| crystal | symmetry | system | functional | remark | E_form [eV] |
|---|---|---|---|---|---|
| CuSrP | P63/mmc | neutral Sr vacancy, 24-atom supercell, elemental reference states | DFT-PBEsol | - | 3.5 |
| HfAsI | P3m1 | neutral native Hf interstitial, biaxial ε∥ = -1%, (0001) plane in the ordered lattice's basis, cell size 27 atoms, μi at pure-element values | PET-OMat-S (machine-learned potential) | doubtful: it includes the strain energy of another functional's geometry | 0.6 |
| Mo2SeTe3 | P3m1 | neutral Te vacancy (site 1 of 3), 24-atom cell, from the pure elements | rev-vdW-DF2 | - | 2.6 |
| HfSTe | P3m1 | neutral Te on the S site, 27-atom supercell, elemental reference states | PET-MAD-S 1.6 (machine-learned potential) | doubtful: it includes the strain energy of another functional's geometry | 1.6 |
| MgCd4Se3Te2 | Cm | neutral Te vacancy (next to 4 Cd), 30-atom cell, from the pure elements | DFT (LDA) | - | 2.3 |
| Fe4ScGd | F-43m | neutral Gd vacancy, 24-atom supercell, elemental reference states | DFT-PBEsol | not the ground state | 2.8 |
| TaNaN2 | R-3m | neutral N vacancy, 28-atom supercell, elemental reference states | DFT-PBEsol | - | 3.1 |
| zinc-blende Sn0.5Ge0.5 | - | neutral Ge vacancy, 32-atom cell, Ge-rich growth conditions | PET-OMAD-S (machine-learned potential) | - | 1.5 |
| Zn5Mg2O7 | R3m | neutral O vacancy (site 6 of 7), 42-atom supercell, elemental reference states | SevenNet-0+D3(BJ) (machine-learned potential) | - | 5.0 |
| TlPbI3 | Cmcm | neutral I vacancy (site 2 of 2), 30-atom cell, from the pure elements | DFT (r2SCAN) | - | 2.7 |
| aluminum antimonide (AlSb) | P3m1 | neutral Al vacancy, biaxially strained by +1% in the (0001) plane, supercell of 36 atoms, aluminum-rich | PBE+D3 | doubtful: it includes the strain energy of another functional's geometry | 2.7 |
| ordered Mg0.5Zn0.5O | P3m1 | neutral Zn on the Mg site (site 2 of 2), 32-atom supercell, elemental reference states | DFT-PBEsol | - | 2.4 |